Calculated properties

Calculations on InGa3P3Sb [R3m] (biaxially strained by +0.5% in the (0001) plane) with PBEsol yield a lowest zone-center optical phonon frequency (negative if imaginary) of 42.25 cm-1.
Calculations on ScNbSn [P4/nmm] with PBEsol yield a lowest zone-center optical phonon frequency (negative if imaginary) of 83.31 cm-1.
With SevenNet-l3i5+D3(BJ) (machine-learned potential), we obtain for gallium monosulfide [Fmm2] a lowest zone-center optical phonon frequency (negative if imaginary) of 55.19 cm-1.
Calculations on CaSe3 [Pc] with r2SCAN yield a lowest zone-center optical phonon frequency (negative if imaginary) of 54.17 cm-1.
Calculations on bismuth orthoarsenate [I41/a] with PBEsol yield a lowest zone-center optical phonon frequency (negative if imaginary) of 79.63 cm-1.
Calculations on Sr2Ag [Pnnm] (under an applied pressure of 2 GPa) with r2SCAN yield a lowest zone-center optical phonon frequency (negative if imaginary) of 36.65 cm-1.
With HSE06, we obtain for MoV2C2 [R-3m] (fixed ZrV2C2 cell) a lowest zone-center optical phonon frequency (negative if imaginary) of 146.1 cm-1.
Calculations on In4PAs2Sb [P-4m2] with r2SCAN yield a lowest zone-center optical phonon frequency (negative if imaginary) of 40.22 cm-1.